Calculated properties

freestanding HfO2 membrane with (211) faces and 5 cation layers, derived from the antipolar orthorhombic Pbca polymorph, indexed on a 10.0 × 5.2 × 5.0 Å cell, with 8 H2O taken up on each face per 89 Å² cell / r²SCAN+rVV10 (remark: not checked against measurements) / spacing between cation layers 1 and 2 (counted from the surface, mean of both faces) 2.931 Å / spacing between cation layers 2 and 3 (counted from the surface, mean of both faces) 2.934 Å